First-principles data

A neutral Al-on-Pd antisite (next to 1 Al, 6 Pd and 7 Sc) in Sc2Pd3Al [P-3m1] (48-atom cell) was studied in r²SCAN+SOC, where its density of electronic states g(E) within roughly 0.4 eV on either side of the Fermi level equals 0.508 states/eV per atom.
Sn substituting for In in La3Ir8In [R3m] (1 in 4) was studied in vdW-DF, where its density of electronic states g(E) within roughly 0.4 eV on either side of the Fermi level equals 0.889 states/eV per atom.
Within HSEsol+SOC, Cu3AuLi16 [I4/m] is found to have a density of electronic states g(E) within roughly 0.4 eV on either side of the Fermi level of 0.324 states/eV per atom.
Ba2CaPd3Bi4 [P-4m2, tetragonal] was studied in MGGAC, where its density of electronic states g(E) within roughly 0.4 eV on either side of the Fermi level equals 0.457 states/eV per atom.
HfScZnAl3 [R3m, rhombohedral] was studied in LAK, where its density of electronic states g(E) within roughly 0.4 eV on either side of the Fermi level equals 0.540 states/eV per atom.
Within DFT-PBEsol, Y4AsP2 [P2_1/m, monoclinic] is found to have a density of electronic states g(E) within roughly 0.4 eV on either side of the Fermi level of 0.582 states/eV per atom.
Ca2Au3Zn6 [P31m, trigonal] was studied in DFT-r2SCAN, where its density of electronic states g(E) within roughly 0.4 eV on either side of the Fermi level equals 0.387 states/eV per atom.
Within r²SCAN+rVV10, CuAl2-type AgIn2 (remark: doubtful: the k-mesh, or the interpolation on it, may be too coarse) is found to have a density of electronic states g(E) within roughly 0.4 eV on either side of the Fermi level of 0.338 states/eV per atom.
Within DFT-PBEsol, a Si-on-Pt substitution (SiPt) in Cu3Au-type PtCu3 (1-in-8 replacement) is found to have a density of electronic states g(E) within roughly 0.4 eV on either side of the Fermi level of 0.335 states/eV per atom.
full-Heusler HfNi2Sn [Fm-3m, cubic] was studied in DFT-PBEsol, where its density of electronic states g(E) within roughly 0.4 eV on either side of the Fermi level equals 0.559 states/eV per atom.
Within N12, Ru3Ta3Ni2 [P4mm, tetragonal] is found to have a density of electronic states g(E) within roughly 0.4 eV on either side of the Fermi level of 1.085 states/eV per atom.
Within r²SCAN+rVV10, a Pt-on-Pd substitution (PtPd) (next to 6 Sn and 3 Y) in YPdSn [P31m, trigonal] (1-in-9 replacement) is found to have a density of electronic states g(E) within roughly 0.4 eV on either side of the Fermi level of 0.363 states/eV per atom.
Within DFT-HSE06, a Pb-on-Nb substitution (PbNb) in C15 NbCo2 [Fd-3m, cubic] (1-in-8 replacement) is found to have a density of electronic states g(E) within roughly 0.4 eV on either side of the Fermi level of 0.792 states/eV per atom.
PdGaAl [I4mm, tetragonal] was studied in MVS, where its density of electronic states g(E) within roughly 0.4 eV on either side of the Fermi level equals 0.227 states/eV per atom.
Within DFT (LDA), a Mo-on-Hf substitution (MoHf) (14-fold site) in Hf3AlN [Cmcm, orthorhombic] (1-in-18 replacement) is found to have a density of electronic states g(E) within roughly 0.4 eV on either side of the Fermi level of 0.542 states/eV per atom.
A neutral vacancy on the Mg sublattice (VMg) in MgSn3 [I4/mmm, tetragonal] (supercell size: 32 atoms) was studied in AM05, where its density of electronic states g(E) within roughly 0.4 eV on either side of the Fermi level equals 0.522 states/eV per atom.